Simulation summary

compound & symmetry & system & method & remark & result \\
\hline
4H-copper & - & - & RPBE & - & density of states within about 0.2 eV of the Fermi level 0.307 states/eV per atom; mean Fermi velocity 9.776 10⁵ m/s \\
gamma′-Co$_{3}$Al & - & (111) face, 4.1 Å slab & PBEsol & - & density of states within about 0.2 eV of the Fermi level 1.121 states/eV per atom; spin polarisation near the Fermi level -70.56 %; largest spin moment on one atom 1.583 μB \\
intermetallic MoIr & P$\bar{6}$m2 & - & PBEsol & - & density of states within about 0.2 eV of the Fermi level 0.763 states/eV per atom; mean Fermi velocity 5.845 10⁵ m/s \\
ordered Hf$_{0.5}$Ti$_{0.5}$N & P$\bar{6}$m2 & (11$\bar{2}$0) face, 6.1 Å slab & PBE & - & density of states within about 0.2 eV of the Fermi level 0.644 states/eV per atom \\
magnesium germanide & - & film, in (111) orientation,, thickness of about 11 Å, with substitution of the outermost Mg by Sn & PBEsol & - & density of states within about 0.2 eV of the Fermi level 0.195 states/eV per atom \\
RhNiAs & P4/nmm & (100) surface, 7.1 Å film & r2SCAN & - & density of states within about 0.2 eV of the Fermi level 0.564 states/eV per atom \\
intermetallic Fe$_{4}$Co & C2/m & (100) face, 10.5 Å slab & RPBE & doubtful & density of states within about 0.2 eV of the Fermi level 1.913 states/eV per atom \\
2H Cu$_{3}$Al martensite & - & (100) face, 4.2 Å slab & PBEsol & - & density of states within about 0.2 eV of the Fermi level 0.429 states/eV per atom \\
titanium chromium phosphide TiCrP & P$\bar{6}$2m & (10$\bar{1}$0) face, 22.2 Å slab & LDA & doubtful & density of states within about 0.2 eV of the Fermi level 0.670 states/eV per atom \\
intermetallic TaMo$_{4}$ & - & film, in (0001) orientation,, slab thickness ca. 14 Å, Miller indices {111} referred to the underlying cubic lattice & r2SCAN & - & density of states within about 0.2 eV of the Fermi level 0.657 states/eV per atom \\
L11 NiCu & R-3m & - & LDA & - & density of states within about 0.2 eV of the Fermi level 0.902 states/eV per atom; mean Fermi velocity 3.349 10⁵ m/s \\
ordered Zr$_{0.5}$Ti$_{0.5}$Si & Pmn2$_{1}$ & - & PBE & - & density of states within about 0.2 eV of the Fermi level 0.308 states/eV per atom \\
chromium metal & - & film, in (001) orientation,, thickness of about 10 Å, with substitution of the outermost Cr by Co & PBE & - & density of states within about 0.2 eV of the Fermi level 0.956 states/eV per atom; spin polarisation near the Fermi level 12.78 %; largest spin moment on one atom 1.148 μB \\
intermetallic Ru$_{2}$Ni$_{2}$Cu & C2/m & - & PBE & - & density of states within about 0.2 eV of the Fermi level 1.152 states/eV per atom \\
HfZrC2 & R-3m & (10-10) surface, 5.7 Å film & PBEsol & - & density of states within about 0.2 eV of the Fermi level 0.613 states/eV per atom \\
intermetallic AgCuAl$_{2}$ & Pmmm & (110) face, 10.2 Å slab & LDA & - & density of states within about 0.2 eV of the Fermi level 0.363 states/eV per atom \\
intermetallic Ru$_{5}$Ni & Pmn2$_{1}$ & (100) face, 6.8 Å slab & PBE & - & density of states within about 0.2 eV of the Fermi level 1.473 states/eV per atom \\
titanium nickel germanide TiNiGe$_{2}$ & Pmn2$_{1}$ & (100) face, 3.9 Å slab & PBEsol & - & density of states within about 0.2 eV of the Fermi level 0.628 states/eV per atom \\
ruthenium metal & Fm$\bar{3}$m & (110) face, 8.0 Å slab & optB86b-vdW & - & density of states within about 0.2 eV of the Fermi level 1.221 states/eV per atom \\
ordered PtGe$_{0.5}$Si$_{0.5}$ & - & film, in (100) orientation,, approximately 7 Å in thickness, {110}-oriented in the parent tetragonal frame, zirconium in place of the outermost germanium & LDA & - & density of states within about 0.2 eV of the Fermi level 0.416 states/eV per atom \\
rhombohedral antimony & R$\bar{3}$m & (0001) face, 11.0 Å slab & LDA & doubtful & density of states within about 0.2 eV of the Fermi level 0.065 states/eV per atom \\
rutile vanadium dioxide & - & (100) face, 9.1 Å slab & LDA & - & density of states within about 0.2 eV of the Fermi level 0.652 states/eV per atom \\
tantalum nitride Ta$_{4}$N$_{5}$ & I4/m & - & PBE & - & density of states within about 0.2 eV of the Fermi level 0.165 states/eV per atom \\
Hf$_{2}$SSe$_{2}$Te & Pm & two-dimensional crystal, number of layers: 2 & LDA & doubtful & density of states within about 0.2 eV of the Fermi level 0.116 states/eV per atom \\
Si2C & Imm2 & (100) surface, 4.8 Å film & PBEsol & - & density of states within about 0.2 eV of the Fermi level 0.535 states/eV per atom \\
beta-nickel monoaluminide & - & (110) face, 10.1 Å slab & PBEsol & - & density of states within about 0.2 eV of the Fermi level 0.493 states/eV per atom \\
marcasite-type nickel diantimonide & - & (010) face, 12.6 Å slab & LDA & - & density of states within about 0.2 eV of the Fermi level 0.523 states/eV per atom \\
intermetallic Ir$_{2}$Co & Immm & - & PBE & - & density of states within about 0.2 eV of the Fermi level 1.113 states/eV per atom; mean Fermi velocity 4.078 10⁵ m/s; spin polarisation near the Fermi level -5.29 %; largest spin moment on one atom 0.787 μB \\
titanium molybdenum silicide Ti$_{2}$MoSi$_{6}$ & C222 & - & PBEsol & - & density of states within about 0.2 eV of the Fermi level 0.291 states/eV per atom \\
GST124 & R$\bar{3}$m & (10$\bar{1}$1) face, 3.7 Å slab & PBEsol & - & density of states within about 0.2 eV of the Fermi level 0.526 states/eV per atom \\
dicobalt carbide & Pnnm & (100) face, 10.8 Å slab & PBEsol & - & density of states within about 0.2 eV of the Fermi level 0.932 states/eV per atom; spin polarisation near the Fermi level -38.78 %; largest spin moment on one atom 0.852 μB \\
WC-type niobium mononitride & - & - & r2SCAN & - & density of states within about 0.2 eV of the Fermi level 0.084 states/eV per atom \\